First-principles data

a-InGaZnO₄ (6.9 OH/nm²), Ga atom (in C2H6GaO; bonded to C and O, and to 2 O of the surface) of the adsorbed product of the step O-GaEt2* + H2O → O-GaEt(OH)* + C2H6 (earlier: GaEt3 binds at O-H and loses Et as C2H6), adsorbate coverage of 0.86 per nm² | r²SCAN+rVV10 (remark: one small patch, and a learned potential made the glass; the surface is metastable, as it has a lower form; the product may have lower forms) | length of the Ga–C bond 1.94 Å | length of the Ga–O bond 1.98 Å | minimum Ga–O bond distance to the substrate 1.84 Å | longest Ga–O(surf) bond length 1.88 Å | height along the surface normal, measured from the adsorbate-free slab's topmost heavy atom 0.8 Å
O-covered Ir(111) (0.25 ML, fcc sites, 2×2), Ga atom (in C2H5Ga; bonded to C, and to O and 2 Ir of the surface) of reacted GaEt3 (split into C2H5Ga (on Ir and O), C2H5 (on O) and C2H5 (on Ir)), adsorbate coverage of 0.98 per nm² | r²SCAN+rVV10 (remark: other products may be lower) | length of the Ga–C bond 1.96 Å | d(Ga–O_surf) 1.94 Å | minimum Ga–Ir bond distance to the substrate 2.50 Å | longest Ga–Ir(surf) bond length 2.53 Å | height along the surface normal, measured from the adsorbate-free slab's topmost heavy atom 0.8 Å